DFT results

At the DFT-PBEsol level, NbRu7 in P-6m2 shows a V/N of 13.8 Å³/atom.
At the SevenNet-l3i5 (machine-learned potential) level, In3Al2AsSb4 in R3m (under 1.5 GPa) shows a V/N of 31.6 Å³/atom.